* molybdenum(IV) selenide (MoSe2), 2D slab, biaxial in-plane strain ε = -1%: PBEsol lowest optical phonon at the zone centre (negative if imaginary) 168.7 cm⁻¹
* hcp copper [P63/mmc]: PBE lowest optical phonon at the zone centre (negative if imaginary) 105.8 cm⁻¹
* Cu2GaScO4 [P-3m1]: PBEsol lowest optical phonon at the zone centre (negative if imaginary) 42.96 cm⁻¹, mean electronic relative permittivity 6.064
* Sn3PtS8 [R-3m]: PET-OMAD-S (machine-learned potential) lowest optical phonon at the zone centre (negative if imaginary) 53.99 cm⁻¹
* ordered PbSe0.5Te0.5 [R-3m], biaxial ε∥ = +1%, (0001) plane: PET-MAD-S 1.6 (machine-learned potential) lowest optical phonon at the zone centre (negative if imaginary) 29.45 cm⁻¹
* In3BP2As2 [R3m]: PET-OMAD-S (machine-learned potential) lowest optical phonon at the zone centre (negative if imaginary) 33.30 cm⁻¹
* HfO2 [Pbca]: PBE lowest optical phonon at the zone centre (negative if imaginary) 79.12 cm⁻¹, mean electronic relative permittivity 4.829, long-wavelength refractive index (mean over directions) 2.197; vs experiment: HfO2 (phase not stated): electronic permittivity = 4 (from refractive index squared), refractive index = 1.95 (infrared)
* Cu2GaInO4 [P-3m1]: MACE-MPA-0 (machine-learned potential) lowest optical phonon at the zone centre (negative if imaginary) 44.71 cm⁻¹
* ordered Zr0.5Ti0.5O2 [I-4m2], [001] axis strained by +3%, remaining dimensions unchanged: rigid-ion Morse (force field) lowest optical phonon at the zone centre (negative if imaginary) 205.0 cm⁻¹
* CdZnSSe [Pmm2], +0.8% uniaxial strain along [001]: Stillinger-Weber (force field) lowest optical phonon at the zone centre (negative if imaginary) 126.0 cm⁻¹
* Cs2AuCl4 [I4/mmm]: SevenNet-l3i5 (machine-learned potential) lowest optical phonon at the zone centre (negative if imaginary) 34.54 cm⁻¹
* ordered In0.5Ga0.5N [R-3m]: PET-OMat-S (machine-learned potential) lowest optical phonon at the zone centre (negative if imaginary) 117.9 cm⁻¹
* Ce2ZrO6 [Immm]: PBE lowest optical phonon at the zone centre (negative if imaginary) 45.88 cm⁻¹, mean electronic relative permittivity 7.323, long-wavelength refractive index (mean over directions) 2.706
* A15 trivanadium silicide [Pm-3n]: LDA lowest optical phonon at the zone centre (negative if imaginary) 146.1 cm⁻¹
* ZrVSiGe [Pm]: PET-MAD-S 1.6 (machine-learned potential) lowest optical phonon at the zone centre (negative if imaginary) 118.2 cm⁻¹
* Fe3PtNi8 [C2/m]: EAM (force field) lowest optical phonon at the zone centre (negative if imaginary) 88.85 cm⁻¹
* RbLuSe2 [R-3m], uniaxial strain ∥ [0001]: -1.5%: PBE lowest optical phonon at the zone centre (negative if imaginary) 66.18 cm⁻¹
* TiHf2NbSi4 [Pmmm]: MACE-MPA-0 (machine-learned potential) lowest optical phonon at the zone centre (negative if imaginary) -88.72 cm⁻¹
* La2ScAlO6 [P4/mmm], P = 7.5 GPa: r²SCAN (remark: doubtful: two programs disagree under PBEsol) lowest optical phonon at the zone centre (negative if imaginary) -98.85 cm⁻¹
* Ga2AlSbAs2 [P3m1], [11-20] axis strained by -3%, remaining dimensions unchanged: PBE lowest optical phonon at the zone centre (negative if imaginary) 46.16 cm⁻¹
* platinous sulfide (PtS) [P42/mmc]: PW91 lowest optical phonon at the zone centre (negative if imaginary) 104.4 cm⁻¹
* hexagonal NiSe [P63/mmc], at 2.5 GPa: PBEsol lowest optical phonon at the zone centre (negative if imaginary) 106.2 cm⁻¹
* Pt2CoCu9 [P4/mmm]: EAM (force field) lowest optical phonon at the zone centre (negative if imaginary) 71.74 cm⁻¹
* Ge7C [P-43m]: GFN1-xTB (tight binding) lowest optical phonon at the zone centre (negative if imaginary) 69.67 cm⁻¹
* 2H-Si0.5Ge0.5, uniaxial strain ∥ [11-20]: +2.4%: PET-OMAD-S (machine-learned potential) lowest optical phonon at the zone centre (negative if imaginary) 68.14 cm⁻¹
* Sn2Ge5Si5 [P1]: GFN1-xTB (tight binding) lowest optical phonon at the zone centre (negative if imaginary) 29.98 cm⁻¹
* Ta3Nb3AsP5 [Cm]: PET-MAD-S 1.6 (machine-learned potential) lowest optical phonon at the zone centre (negative if imaginary) 104.7 cm⁻¹
* VMoN2 [P-6m2], biaxial ε∥ = -1%, (0001) plane: MACE-MPA-0 (machine-learned potential) lowest optical phonon at the zone centre (negative if imaginary) 98.89 cm⁻¹
* Li2CaMgAsPO8 [P3]: MACE-MPA-0 (machine-learned potential) lowest optical phonon at the zone centre (negative if imaginary) -103.2 cm⁻¹
* ordered Al0.25Ga0.75As [P-43m], at the lattice parameters of AlIn3As4: PET-OMAD-S (machine-learned potential) lowest optical phonon at the zone centre (negative if imaginary) 81.57 cm⁻¹
* arsenous iodide (AsI3) [P63]: r2SCAN+D3(BJ) lowest optical phonon at the zone centre (negative if imaginary) 32.64 cm⁻¹
* PbAl2HfO6 [P4/mmm], P = 6 GPa: PBE lowest optical phonon at the zone centre (negative if imaginary) -214.8 cm⁻¹